Computed values

We ran r2SCAN+rVV10 shifted to the HSE06 gap on Sr$_4$CeTh$_3$P$_8$ in #166 and found that its calculated absorption onset relative to the band gap is 0.17 eV, its direct absorption edge (α = 10 μm⁻¹) is 1.29 eV, its direct absorption coefficient at 589 nm is 24 per μm and its limiting efficiency of a 0.5-micrometre-thick solar cell based on the direct absorption spectrum is 27.3 %. When Sr$_2$CmOsO$_6$ in #14 is calculated with r2SCAN shifted to the HSE06 gap, the calculated absorption onset relative to the band gap is 0.65 eV, the direct absorption edge (α = 10 μm⁻¹) is 2.71 eV, the direct absorption coefficient at 589 nm is 0.00 per μm and the limiting efficiency of a 0.5-micrometre-thick solar cell based on the direct absorption spectrum is 8.2 %. When CsTl$_2$U$_3$S$_8$ in #8 is calculated with r2SCAN+rVV10 shifted to the HSE06 gap, the calculated absorption onset relative to the band gap is 0.06 eV, the direct absorption edge (α = 10 μm⁻¹) is 1.56 eV, the direct absorption coefficient at 589 nm is 7.5 per μm and the limiting efficiency of a 0.5-micrometre-thick solar cell based on the direct absorption spectrum is 29.7 %. When AuO(OH) in #2 is calculated with r2SCAN shifted to the HSE06 gap, the calculated absorption onset relative to the band gap is 0.42 eV, the direct absorption edge (α = 10 μm⁻¹) is 3.68 eV, the direct absorption coefficient at 589 nm is 0.00 per μm and the limiting efficiency of a 0.5-micrometre-thick solar cell based on the direct absorption spectrum is 5.9 %. When CaCrAs$_2$O$_7$ in #14 is calculated with r2SCAN+U shifted to the HSE06 gap, the calculated absorption onset relative to the band gap is 0.63 eV, the direct absorption edge (α = 10 μm⁻¹) is 6.35 eV, the direct absorption coefficient at 589 nm is 0.00 per μm and the limiting efficiency of a 0.5-micrometre-thick solar cell based on the direct absorption spectrum is 2.4 %. When Ho₂Se₆Tl₃Tm in C2/m is calculated with r2SCAN+rVV10 shifted to the HSE06 gap (remark: 4f levels left out), the calculated absorption onset relative to the band gap is 1.31 eV, the direct absorption edge (α = 10 μm⁻¹) is 3.41 eV, the direct absorption coefficient at 589 nm is 0.00 per μm and the limiting efficiency of a 0.5-micrometre-thick solar cell based on the direct absorption spectrum is 3.1 %. When Na$_2$RaFeV$_2$O$_8$ in #12 is calculated with r2SCAN+U shifted to the HSE06 gap, the calculated absorption onset relative to the band gap is 0.41 eV, the direct absorption edge (α = 10 μm⁻¹) is 2.73 eV, the direct absorption coefficient at 589 nm is 0.00 per μm and the limiting efficiency of a 0.5-micrometre-thick solar cell based on the direct absorption spectrum is 8.5 %. We ran r2SCAN+rVV10 shifted to the HSE06 gap on KScGeTe$_3$ in #11 and found that its calculated absorption onset relative to the band gap is 0.18 eV, its direct absorption edge (α = 10 μm⁻¹) is 1.73 eV, its direct absorption coefficient at 589 nm is 18 per μm and its limiting efficiency of a 0.5-micrometre-thick solar cell based on the direct absorption spectrum is 27.9 %. We ran r2SCAN+rVV10 shifted to the HSE06 gap on TlBr2 in I41/a and found that its calculated absorption onset relative to the band gap is 0.14 eV, its direct absorption edge (α = 10 μm⁻¹) is 2.68 eV, its direct absorption coefficient at 589 nm is 0.00 per μm and its limiting efficiency of a 0.5-micrometre-thick solar cell based on the direct absorption spectrum is 11.2 %. We ran r2SCAN shifted to the HSE06 gap on Ag₃Mg₂Se₆U in C2/m and found that its calculated absorption onset relative to the band gap is 0.19 eV, its direct absorption edge (α = 10 μm⁻¹) is 1.78 eV, its direct absorption coefficient at 589 nm is 18 per μm and its limiting efficiency of a 0.5-micrometre-thick solar cell based on the direct absorption spectrum is 26.2 %. We ran r2SCAN shifted to the HSE06 gap on BeMoN2 in P63mc and found that its calculated absorption onset relative to the band gap is 0.91 eV, its direct absorption edge (α = 10 μm⁻¹) is 3.02 eV, its direct absorption coefficient at 589 nm is 0.00 per μm and its limiting efficiency of a 0.5-micrometre-thick solar cell based on the direct absorption spectrum is 8.0 %. We ran r2SCAN shifted to the HSE06 gap + spin-orbit coupling on TlLaI in #164 and found that its calculated absorption onset relative to the band gap is 0.54 eV, its direct absorption edge (α = 10 μm⁻¹) is 1.40 eV, its direct absorption coefficient at 589 nm is 35 per μm and its limiting efficiency of a 0.5-micrometre-thick solar cell based on the direct absorption spectrum is 7.4 %. When Sr$_3$NbAs$_3$O in #62 is calculated with r2SCAN+rVV10 shifted to the HSE06 gap, the calculated absorption onset relative to the band gap is 0.17 eV, the direct absorption edge (α = 10 μm⁻¹) is 2.14 eV, the direct absorption coefficient at 589 nm is 6.4 per μm and the limiting efficiency of a 0.5-micrometre-thick solar cell based on the direct absorption spectrum is 23.2 %. We ran r2SCAN shifted to the HSE06 gap on Ba$_2$Sn in #62 and found that its calculated absorption onset relative to the band gap is 0.05 eV, its direct absorption edge (α = 10 μm⁻¹) is 1.20 eV, its direct absorption coefficient at 589 nm is 57 per μm and its limiting efficiency of a 0.5-micrometre-thick solar cell based on the direct absorption spectrum is 7.6 %. When MgHgS2 in Pmc21 is calculated with r2SCAN shifted to the HSE06 gap, the calculated absorption onset relative to the band gap is 0.08 eV, the direct absorption edge (α = 10 μm⁻¹) is 3.29 eV, the direct absorption coefficient at 589 nm is 0.00 per μm and the limiting efficiency of a 0.5-micrometre-thick solar cell based on the direct absorption spectrum is 17.0 %. When Ac2SnAt2 in R-3m is calculated with r2SCAN shifted to the HSE06 gap + spin-orbit coupling, the calculated absorption onset relative to the band gap is 0.22 eV, the direct absorption edge (α = 10 μm⁻¹) is 0.83 eV, the direct absorption coefficient at 589 nm is 21 per μm and the limiting efficiency of a 0.5-micrometre-thick solar cell based on the direct absorption spectrum is 13.2 %.